Simulation summary

1. low-density non-crystalline InGaZnO₄ (mass density 5.53 g/cm³), O atom (bonded to 3 In and 1 Ga at 1.83 to 2.48 Å), melt-quench model no. 8, without defects: r2SCAN with semicore states (remark: such values missed their lab check; a learned potential made the glass) nuclear quadrupole coupling constant C_Q of ¹⁷O -2.59 MHz